- Ba-doped tetragonal (P42/nmc) HfO2 with Ba on 9.38% of cation sites and compensating vacancies on 4.69% of O sites, zero stress, one Hf29Ba3O61 special quasirandom structure (SQS): r²SCAN+rVV10 (remark: the tetragonal cell is distorted, and is tetragonal only on average) average Z*_Born(Ba) 2.83 e, average Z*_Born(Hf) 5.17 e, average Z*_Born(O) -2.60 e
- bare Mo(110) surface, reaction Ru(EtCp)2 → C14H17Ru* + H* (by C-H scission; Ru(EtCp)2 = bis(ethylcyclopentadienyl)ruthenium) at a full inhibitor layer of acetylacetone (enol) (bound by Hacac → C5H7O2* + ½ H2; 3.3 per nm²), 1.54 nm² periodic slab, gas held at 10 Pa: transition-state theory on rev-vdW-DF2//r²SCAN+rVV10 (remark: not checked against measurements; with estimated vibrations) Arrhenius Ea of the reaction from the adsorbed state at 250 °C 2.37 eV, log10 of the forward rate constant from the adsorbed state (s⁻¹) at 250 °C -9.9, log10 of the reverse rate constant in s⁻¹ at 250 °C 5.6, log10 of the reactive uptake coefficient at 250 °C -23.7
- InGaZnO4 (amorphous, initially bare) after 2-for-1 substitution of Cl for O at 0.9 O sites per square nanometer, reaction O(surface) + 2 HCl(g) → 2 Cl(surface) + H2O(g), periodic surface cell, 1.16 nm² in area: r²SCAN+rVV10 (remark: not checked against measurements; one patch of a glass that a learned potential made) mean ΔE_rxn from zero up to this coverage -3.05 eV
- rock-salt zirconium nitride (#225), tungsten substitutional on zirconium: DFT (r2SCAN) (remark: not checked against measurements) trace of the relaxation volume tensor -4.4 Å^3, slope of the defect formation energy versus biaxial strain in the (001) plane (tensile positive) 113 meV/%, strain coefficient of the formation energy for uniaxial stress along [100], tension positive 46 meV/%
- gaseous HfBr⁺, singlet, cation of: hafnium monobromide: ωB97M-V//ωB97X-D3(BJ) (remark: spin-contaminated) singlet-to-triplet electronic energy change 0.35 eV
- the gas-phase dissociative ionization e⁻ + As(SiMe3)Cl2 → AsCl2 + SiMe3⁺ + 2 e⁻: ωB97M-V//ωB97X-D3(BJ) (remark: not checked against measurements) 0 K thermochemical threshold energy 8.85 eV
- amorphous Al2O3 surface bearing 7.2 OH groups per nm², bis(ethylbenzene)molybdenum adsorbed on a full inhibitor layer of (dimethylamino)trimethylsilane (bound by SiMe3(NMe2) + H* → SiC3H9* + C2H7N; 2.7 per nm²), 1.11 nm² of surface per supercell: transition-state theory on optB88-vdW//r²SCAN+rVV10 (remark: not checked against measurements; crowded by its periodic images; one patch of a glass that a learned potential made; the slab has a lower form; with estimated vibrations) Arrhenius activation energy of molecular desorption at 250 °C 1.05 eV, log10 k_des (k_des in s⁻¹) for desorption of the intact molecule at 150 °C 5.9, log10 k_des (k_des in s⁻¹) for desorption of the intact molecule at 250 °C 8.3, log10 k_des (k_des in s⁻¹) for desorption of the intact molecule at 350 °C 9.9
- Si-doped polar orthorhombic (Pca2_1) ZrO2 with Si on 3.12% of the cation sites and uncompensated vacancies on 1.56% of the O sites, zero stress, one Zr31SiO63 special quasirandom structure (SQS): hybrid DFT (HSE06) (remark: not checked against measurements) computed bandgap energy (counting any defect levels) 2.0 eV
- diamond cubic Si (Fd-3m), N on Si's site next to interstitial H, charge 0, C3v symmetry: HSE06 at r²SCAN's lattice bond length r(H–Si) at the defect centre (64-site cell, one-point Brillouin-zone sampling) 1.473 Å, ⟨d(N–Si)⟩ (defect N, 3 neighbors, 64-site cell, 1 k-point) 1.839 Å
- amorphous In-Ga-Zn oxide (In:Ga:Zn = 5:1:6), Ga atom (neighbours O at 1.77, 1.82 and 1.83 Å; H at 1.67 Å; nearest metal Zn at 2.86 Å; 1.67 Å from the defect) at an O vacancy holding one H (charge -1; as H on metal; the missing O was bonded to 1 In, 1 Ga and 2 Zn; nearest metals Zn at 1.9 Å, Ga at 1.9 Å, In at 2.2 Å, Zn at 2.3 Å and Zn at 3.4 Å): DFT (r2SCAN) (remark: such values missed their lab check; a learned potential made the glass; it may ionize in a larger cell; metals trap two of the electrons, and in HSE06 such forms are almost never as stable as charge +1) ⁷¹Ga quadrupole coupling C_Q (eQV_zz/h) 25.8 MHz, asymmetry ηQ of the quadrupole coupling tensor 0.43
- HfRhGe (Pnma), r2SCAN structure, axes b < a < c: DFT (r2SCAN) average Fermi velocity 3.12 ×10⁵ m/s
- SiHCl2* → SiCl2* + H* on the Si/Ti-terminated C54-TiSi2(131) surface (lattice parameters a < b < c): r²SCAN+rVV10//rev-vdW-DF2 (remark: the same calculation in rev-vdW-DF2 missed its lab check; the barrier may be too low, as DFT didn't follow the whole path) activation energy (Ea) relative to the adsorbed reactant state 0.72 eV
- HBr(ads) on a-SiO2, Si-CH3 site density 4.1 /nm², adsorbed without dissociation, 0.69/nm²: r²SCAN+rVV10 (remark: one small patch, and a learned potential made the glass) E_def(surface) 0.02 eV, adsorbate strain energy (distortion/interaction analysis) 0.00 eV, adsorbate-surface interaction energy relative to the deformed fragments -0.39 eV, nonlocal correlation contribution to the adsorption energy (dispersion) -0.16 eV, zero-point vibrational energy difference upon adsorption 0.04 eV, largest harmonic wavenumber of the adsorbed species 2436 cm⁻¹
- reaction RuHCl(g) + e⁻ → RuCl⁻(g) + H(g): CCSD(T)//ωB97X-D3(BJ) (remark: not checked against measurements; a ground state's spin is unsure) 0 K thermochemical threshold energy 0.95 eV
- lone Mo adatom on 1.5% biaxially compressed W(110): r²SCAN+rVV10 (remark: not checked against measurements) lowest hopping diffusion barrier 0.801 eV
- HfCl4 on GaN(10-10) capped by one F per surface Ga and one H per surface N, coverage 1.01 per nm², reacted: HfFCl4 (with F from the surface, on F and Ga): rev-vdW-DF2//r²SCAN+rVV10 (remark: not checked against measurements; other products may be lower) reactive adsorption energy relative to the gas-phase molecule (negative = exothermic) -1.41 eV
- amorphous In-Ga-Zn-O (In:Ga:Zn = 2:1:1), Ga atom (bonded to 4 O; 3.61 Å from the defect) at an O vacancy holding one H (charge -1; as H on metal; the missing O was bonded to 2 In and 2 Zn; nearest metals Zn at 1.5 Å, In at 2.1 Å, In at 2.2 Å, Zn at 2.4 Å and In at 3.4 Å): DFT (r2SCAN) (remark: not checked against measurements; a learned potential made the glass; it may ionize in a larger cell; metals trap two of the electrons, and in HSE06 such forms are almost never as stable as charge +1; without the cell's charged background, about 0.2 eV higher per unit of positive charge; with the core hole its sign may differ) initial-state Ga 1s core-level binding energy shift relative to the Ga average in the defect-free film -0.14 eV, initial-state Ga 1s core-level binding energy shift relative to the same atom in the defect-free structure -0.07 eV
- monoclinic hafnium oxide (#14), arsenic substitutional on oxygen, O site surrounded by 4 Hf atoms averaging 2.20 Å away, m_tot(q = +3) = 0 μB, m_tot(q = +2) = 1 μB, q = +2 not in its ground-state configuration: HISS (remark: it has rearranged away from the named sites; one charge is never the lowest (negative U); such values missed their lab check) lattice relaxation energy in charge state +3, starting from the relaxed structure of charge state +2 2.15 eV, Huang–Rhys factor in charge state +3, starting from the geometry of charge state +2 51, accepting-mode phonon energy ħΩ for charge state +3, along the +3/+2 configuration coordinate 39 meV, lattice relaxation energy in charge state +2, starting from the relaxed structure of charge state +3 1.64 eV, Huang–Rhys factor in charge state +2, starting from the geometry of charge state +3 58, accepting-mode phonon energy ħΩ for charge state +2, along the +3/+2 configuration coordinate 25 meV
- amorphous In-Ga-Zn-O (In:Ga:Zn = 1:3:6), In atom (neighbours O at 2.00, 2.09, 2.19, 2.22 and 2.25 Å; nearest metal Zn at 3.02 Å; 3.99 Å from the defect) at interstitial H (charge 0; as H on metal; nearest metals Zn at 1.8 Å, Zn at 1.8 Å, Zn at 2.1 Å, Zn at 2.4 Å and Ga at 3.0 Å): DFT (r2SCAN) (remark: a learned potential made the glass; the structure isn't a minimum in HSE06; this method's Ga and In couplings were 30 to 70% too small in two measured radicals; the isotropic part lacks core polarization; this form is never the stable one in HSE06) isotropic hyperfine interaction with the indium-115 nucleus -45.2 MHz, principal ¹¹⁵In hyperfine coupling constant of least magnitude -43.7 MHz, middle eigenvalue of the In-115 hyperfine matrix (ordered by magnitude) -45.6 MHz, principal value of A(¹¹⁵In) with the largest magnitude -46.4 MHz
- gas-phase reaction WF6 → WF5 + F: a collision-limit estimate on ωB97M(2)//PBE0-D3(BJ) with Lindemann falloff (remark: not checked against measurements) log₁₀ kub (s⁻¹), upper bound at T = 300 °C and p(N2) = 100 Pa -25.5
- OH-terminated a-TiO2 (4.1 groups/nm²) following O–H* + Ru(C5H4C2H5)2(g) → O–Ru(C5H4C2H5)* + C5H5C2H5(g), reaction Ru(EtCp)* + H2 → RuH(EtCp)* + H* (with that H on an atom that held the fragment), 1.46 nm² of surface per supercell: r²SCAN+rVV10 (remark: not checked against measurements; includes a rearrangement of the surface; one patch of a glass that a learned potential made; the adsorbed molecule has a nearly broken bond) ΔE‡ (from the adsorbed state) 0.64 eV
- a stack of WS2, MoS2 and WS2 (bottom to top) in AbA CaC AcA stacking, sites lettered from the bottom, anions in capitals, strained to a common lattice: r²SCAN+rVV10 (remark: not checked against measurements) sheet density of electrons donated by layer 1 to layer 2 above -0.78 ×10¹² cm⁻², sheet density of electrons donated by layer 2 to layer 3 above -0.84 ×10¹² cm⁻²
- HfAl (Cmcm), interstitial C: DFT (PBEsol) (remark: not checked against measurements) relative formation energy of C (most stable site = 0) under extreme Hf-rich conditions, at which a native defect forms at no energy cost 0.00 eV, relative formation energy of C (most stable site = 0) under extreme Al-rich conditions, at which a native defect forms at no energy cost 0.00 eV, ΔEf relative to the most stable C site (midpoint chemical potentials) 0.00 eV
- w-Ga0.75Sc0.25N:Lu with Lu at 8.33% of cation sites, zero stress, one Ga32Sc12Lu4N48 special quasirandom structure (SQS): DFT (PBEsol) (remark: the same calculation in r2SCAN+rVV10 missed its lab check) ε∞ (E ⊥ c) 6.28, ε∞,∥ 6.47
- PZT 50/50 (#160), ruthenium substitutional on titanium: DD-RSH-CAM d_min(Ru–O), q = 0 1.91 Å, displacement of Ru from the lattice site in charge state 0 0.13 Å, d_min(Ru–O), q = -1 2.03 Å, displacement of Ru from the lattice site in charge state -1 0.15 Å, d_min(Ru–O), q = -2 2.09 Å, displacement of Ru from the lattice site in charge state -2 0.15 Å
- Y/Ta co-substituted Pca2₁ Hf0.5Zr0.5O2 (Y on 12.5% of cation sites, Ta on 12.5% of cation sites), mechanically free, single Hf12Zr12Y4Ta4O64 SQS, monodomain, long axis as 1, polarization as 3, sign of P taken from the fluorite reference: r²SCAN+rVV10 (remark: not checked against measurements) elastic constant C11 356 GPa, elastic constant C22 385 GPa, elastic constant C33 366 GPa, elastic constant C23 125 GPa, elastic constant C13 104 GPa, elastic constant C12 140 GPa
- pristine Pd(111), O atom (in ClMoO2; bonded to Mo, and to Pd of the surface) of the adsorbed product of the step MoO2Cl2 → MoO2Cl* + Cl*, adsorbate coverage of 0.95 per nm²: RPBE ΔSCF on r²SCAN+rVV10 geometries (remark: not checked against measurements; the product may have lower forms) O 1s XPS chemical shift referenced to O bonded to Mo in the free MoO2Cl2 molecule after addition of the adsorbate-free surface's work function -3.43 eV
- pair of neutral Cl and Pb atoms in vacuum, lowest state found, head-on (180° c.m. scattering), c.m. energies: scalar-relativistic PBE0 (remark: not checked against measurements) internuclear separation at closest approach for E = 300 eV 0.866 Å, internuclear separation at closest approach for E = 1000 eV 0.624 Å, internuclear separation at closest approach for E = 3000 eV 0.4354 Å
- Σ43 (761)[-111] symmetric tilt grain boundary in bcc Ta: RPBE (remark: the same calculation in r2SCAN missed its lab check; may depend on the cell's size) specific grain boundary energy 0.935 J/m^2
- layer of surface-bound SiCl on (021)-oriented ZrSi2 with silicon termination (unit cell with c < a < b), slab area 0.92 × 10⁻¹⁴ cm² per cell: rev-vdW-DF2 work function Φ at 5.5 nm⁻² 5.54 eV, mean Bader charge per adsorbate at 5.5 per nm² -0.17 e, work function Φ at 6.6 nm⁻² 5.43 eV, mean Bader charge per adsorbate at 6.6 per nm² -0.13 e, work function Φ at 7.6 nm⁻² 5.36 eV, mean Bader charge per adsorbate at 7.6 per nm² -0.18 e
- amorphous Si3N4 film surface with NH2 and NH site densities of 4.3 and 4.3 nm⁻², respectively, tetraisopropoxohafnium adsorbed on a full inhibitor layer of acetic acid (bound by AcOH + NH2* → C2H3O2* + NH3; 4.3 per nm²), 1.16 nm² of surface per supercell: r²SCAN+rVV10 (remark: not checked against measurements; crowded by its periodic images; one patch of a glass that a learned potential made; the slab has a lower form) adsorption energy of the intact molecule, negative when bound -1.13 eV
- [TiF(OH)3(H2O)2](aq) + HF(aq) = [TiF2(OH)2(H2O)2](aq) + H2O: r²SCAN-D4/SMD//B3LYP-D4 with 12 explicit outer waters (remark: not checked against measurements, and ωB97M-V/SMD's mean absolute error on binding constants is 1.8 log units) decadic logarithm of Keq at 25 °C 6.2